Computed values

Task: estimate the r²SCAN+rVV10 result for Cs2Ag2HgZnAs2 (space group C2/m).
Answer: ρ 5.78 g/cc and cohesive energy (E_coh) 2.37 eV atom⁻¹

Q: What does DFT-r2SCAN give for Be9BO9N (space group #25)?
A: The magnetization M is 0.00 μB per atom.

Task: estimate the r²SCAN+U result for Mn2CaF6 (space group #60).
Answer: E_f -3.38 eV atom⁻¹

Q: What does r²SCAN+rVV10 give for SnBiTe3 (space group #148)?
A: The ρ is 6.60 g/cc, the decomposition energy (negative if stable) is 41 meV per atom and the cohesive energy (E_coh) is 2.92 eV atom⁻¹.